rhombohedral cadmium tin phosphide (R3m) by PBEsol -> lattice constant a 4.167 Å, lattice constant c 20.21 Å, density 4.805 g/cm³, mean distance to the nearest neighbour 2.500 Å, shortest distance from Cd to its first shell of neighbours 2.485 Å, longest distance from Cd to its first shell of neighbours 2.626 Å [measured: CdSnP2 (chalcopyrite, I-42d): density = 4.85 g/cm³ (298 K, X-ray)]